Simulation summary

1. LaAuCu4 (space group F-43m), Ag_{Au}, 1 out of 4: v2-sregTM density of states within about 0.4 eV of the Fermi level 0.467 states/eV per atom